Computed values

InGaTe2 (space group P63mc, no. 186) by HSE06@PBE → computed smallest direct gap 0.834 eV